First-principles data

PdAgNiIn (P3m1, #156) by PET-OMat-S (machine-learned potential) => wavenumber of the lowest-lying optical phonon at the Brillouin zone centre (negative if imaginary) 65.55 cm^-1
LaYFe2O6 (P4/mmm, #123) by TPSS => net magnetization 0.57 μB/atom
dhcp gold, +0.75% uniaxial strain parallel to [0001] by RPBE => average Fermi velocity 13.41 10⁵ m/s
gallium phosphide by PET-MAD-S 1.6 (machine-learned potential) => transverse sound velocity v_t of the polycrystalline aggregate 3.467 km s⁻¹, elastic Debye temperature θ_D 420.0 K [observed: transverse speed of sound = 3.75 km/s, Debye temperature = 456 K (zincblende)]
GeSiO4 (P21), +0.75% biaxial strain in the (001) plane by DFT (PBEsol) (remark: doubtful) => mean NN distance 1.678 Å, shortest Ge–X distance (X in the first shell) 1.759 Å, longest Ge bond length in the first coordination shell 1.772 Å
Mn3Fe3GaBi (P-6m2) by DFT (PBE) => ΔE_f 0.20 eV/atom
Ag3Cu3Sn2 (Pmm2), -0.75% biaxial strain in the (100) plane by DFT-LDA => density of electronic states g(E) within roughly 0.2 eV on either side of the Fermi level 0.247 states/eV per atom, mean in-plane stress σ_∥ (positive = tensile) -1.101 GPa
NiAuSn8 (C222), +2% biaxial strain in the (001) plane by DFT-LDA => average volume per atom 23.4 Å^3/atom
HfMoN2 (P-6m2, #187), at 15 GPa by AM05 => average volume per atom 10.2 Å^3/atom
WN2 (P63/mmc), +2.4% uniaxial strain along [0001] by DFT (PBEsol) (remark: without LO-TO splitting) => ω_max(Γ) 1055 cm^-1
GaAl2B3N6 (P3m1) by mBJ => direction-averaged hole mass m_h (harmonic mean) 0.790 m_e
MnCoPt (P3m1, #156) by DFT (PBEsol) => average volume per atom 12.7 Å^3/atom
LiMgPdSn-type CrFeCoGa by r2SCAN meta-GGA => calculated band gap 0.00 eV
Ge2BiSb3Te8 (C222, #21) by r2SCAN meta-GGA => average volume per atom 32.3 Å^3/atom
ZrCoBi (F-43m) by DFT-LDA (remark: without LO-TO splitting) => ω_max(Γ) 229 cm^-1
AlBNP (P-6m2, #187) by HSE06@PBE => calculated band gap 0.45 eV